Computed values

compound	space group	case	theory	remark	result
added Mo atom in a-SrTiO3	-	charge +1, mean over cells' lowest sites	r2SCAN	a learned potential made the glass	atoms-in-molecules (AIM) charge on Mo 1.35 e; M_tot 1 μB
monoclinic HfO2(010) film with Mo(110) top and bottom electrodes and 5.6 × 10¹⁴ cm⁻² of extra oxygen	-	Mo atom (bonded to 1 Si at 2.47 Å and 12 Mo at 2.62 to 3.15 Å; bonded to the added Si; 2.3 Å into the electrode from the electrode's outer plane) at Si on Mo's site (0.4 Å into the electrode from the electrode's outer plane) in a stack	r2SCAN	one small model of the interface; includes a wider rearrangement of the stack	q_Bader(Mo) in the ground state 0.01 e
2H-MoS2	P6_3/mmc	H–vacancy complex (H_i–V_Mo), 2H polytype, at the measured lattice, charge -3, atom: Mo with 6 S at 2.35 to 2.41 Å, 3.2 Å from the defect	r2SCAN	-	Mo Bader charge q (ground state) 1.28 e; shift in the QTAIM atomic charge of Mo from its value in the defect-free crystal 0.04 e
clean Mo(110) surface	-	surface Mo atom (bonded to 10 Mo, and to 2 O of the adsorbate; 0.2 Å above the adsorbate-free surface's top heavy atom) beside intact adsorbed 2,2,6,6-tetramethyl-3,5-heptanedione (enol), coverage 0.65 per nm²	r2SCAN on r2SCAN+rVV10 geometries	-	ground-state q_Bader(Mo) 0.39 e; final-state Bader charge of Mo, including the core-hole charge -0.03 e
GaN(10-10), with one F on each top Ga and one H on each top N	-	Mo atom (in Cl2MoO2; bonded to 2 O and 2 Cl, and to 2 F of the surface) of reacted MoO2Cl2 (turned into Cl2FMoO2 (with F from the slab, on F and Ga)), coverage 1.01 per nm²	r2SCAN on r2SCAN+rVV10 geometries	other products may be lower	ground-state q_Bader(Mo) 2.67 e
HfO2(-111) (monoclinic, hydroxylated, 2.3 terminal OH nm⁻² + 2.3 bridging OH nm⁻²)	-	Mo atom (bonded to 4 N, and to 2 O of the surface) of intact adsorbed Mo(NtBu)2(NMe2)2, coverage 0.57 per nm²	r2SCAN on r2SCAN+rVV10 geometries	-	ground-state q_Bader(Mo) 2.29 e; final-state Bader charge of Mo, including the core-hole charge 1.97 e; gain in QTAIM electron population of the adsorbate due to the core hole (exaggerates the charge transfer) 0.23
p(2×2)-O/Ir(111) (0.25 ML, fcc hollow)	-	Mo atom (bonded to 5 Cl, and to O of the surface) of intact adsorbed MoCl5, coverage 0.98 per nm²	r2SCAN on r2SCAN+rVV10 geometries	may be in another magnetic state; at best metastable, as a reacted form is lower; a bond of the surface opens	ground-state q_Bader(Mo) 2.18 e; final-state Bader charge of Mo, including the core-hole charge 1.77 e; ground-state local spin moment of Mo 0.01 μB; Mo local spin moment in the core-ionized state 1.35 μB; gain in QTAIM electron population of the adsorbate due to the core hole (exaggerates the charge transfer) 1.18
an extra Mo atom in amorphous Ge2As3Se5	-	charge +1, mean over cells	r2SCAN	a learned potential made the glass	Mo Bader charge, transition-state configuration of migration 1.02 e; total spin magnetic moment at the top of the migration barrier 2 μB; minimum Mo–neighbour separation at the saddle point of the migration path 2.45 Å; transition-state strain energy of the glass matrix for migration 3.59 eV
added Mo atom in a-Sc2O3	-	charge 0, mean over cells	r2SCAN	a learned potential made the glass	Bader charge on the molybdenum (Mo) atom before migration 0.72 e; M_tot at the migration IS 1 μB; distance from Mo to its nearest atom at the start of migration 2.09 Å; host strain energy at the start of the migration path 3.23 eV
NbAl3	I4/mmm	Mo atom occupying an Al lattice site, the lowest of the inequivalent sites	r2SCAN	-	partial charge on molybdenum from Bader analysis -0.76 e; local magnetic moment on Mo 0.55 μB; relaxation volume 2.9 Å³; shortest Mo-Nb interatomic distance 2.75 Å; shortest Mo-Al interatomic distance 2.86 Å